Within r²SCAN on r²SCAN+rVV10 geometries, a surface N atom (bonded to 2 Si, and to Hf of the adsorbate; 1.4 Å below the adsorbate-free surface's top heavy atom) beside the adsorbed product of the step Hf-N-H* + SiH2I2 → Hf-N-SiH2I* + HI (earlier: HfCl4 binds at N-H and loses Cl as HCl, then NH3 replaces the grafted group's Cl with NH2, releasing HCl (three times)) on β-Si₃N₄(0001) (6.0 NH₂/nm², 6.0 NH/nm²) (surface coverage 0.67 nm⁻²) (remark: the product may have lower forms) is found to have a Bader charge on N in the ground state of -2.16 e and a Q_Bader of N (final state, incl. core-hole charge) of -1.64 e. Within r²SCAN on r²SCAN+rVV10 geometries, an N atom (in C12H33HfN4; bonded to 2 C and Hf; one of 3 alike) of reacted Hf(NEtMe)4 (turned into C12H33HfN4 (with H from the slab, on O)) on OH-terminated α-quartz SiO₂(0001) with 9.7 OH nm⁻² as geminal silanols (surface coverage 0.70 nm⁻²) (remark: other products may be lower) is found to have a Bader charge on N in the ground state of -1.29 e, a Q_Bader of N (final state, incl. core-hole charge) of -1.20 e, an adsorbate Bader electron gain in the core-hole state (overstates charge transfer) of 0.08 and a spread of initial-state N 1s binding-energy shifts over like sites (maximum minus minimum) of 0.32 eV. Pt on Al's site in wurtzite AlN (P63mc) (charge -3, atom: N with 3 Al at 1.79 to 1.80 Å, 2.5 Å from the defect) was studied in r²SCAN, where its ground-state Bader charge of N equals -2.26 e and its shift in the QTAIM atomic charge of N from its value in the defect-free crystal equals 0.14 e.